Computed values

With r²SCAN, we obtain for an O atom (bonded to 1 In, 1 Ga and 1 Zn; 3.47 Å from the defect) at an O vacancy (charge +2; the missing O was bonded to 2 In and 2 Ga; nearest metals In at 2.2 Å, Ga at 2.3 Å, Ga at 2.4 Å, In at 2.7 Å and Ga at 3.3 Å) in amorphous InGaZnO4 (remark: not checked against measurements; a learned potential made the glass; without the cell's charged background, about 0.2 eV higher per unit of positive charge; with the core hole its sign may differ) an initial-state O 1s binding-energy shift (relative to its element's mean in the defect-free film) of 0.21 eV and an initial-state O 1s binding-energy shift (relative to the same atom without the defect) of 0.25 eV.